Calculated properties

compound & space group & case & functional & result \\
\hline
Hf4FeNi & I422 & - & r²SCAN + spin-orbit coupling & MAE/V 0.32 MJ/m³; magnetic anisotropy ΔE 0.22 meV per magnetic atom \\
TiTaMn2Ir2Al2 & P-4m2 & 193Ir Mössbauer spectrum & r2SCAN meta-GGA & QS(Ir) 0.54 mm/s \\
rhombohedral Yb$_{2}$MgOsO$_{6}$ & R-3 & 189Os Mössbauer spectrum & r2SCAN meta-GGA & e²qQ for Os -4.82 mm/s; V$_{zz}$(Os) -6.77 ×10²¹ V/m²; asymmetry parameter η of the Os EFG tensor 0.03 \\
monoclinic BaIn$_{2}$O$_{4}$ & P2$_{1}$/m & nickel dopant on an indium site, Wyckoff position 2e (0.84, 0.25, 0.89), at the chemical potential limit most favorable to the defect & r²SCAN with HSE06 band edges & defect formation energy ΔH$_{D}$,q (q = +3, E$_{F}$ = E$_{V}$) -0.58 eV \\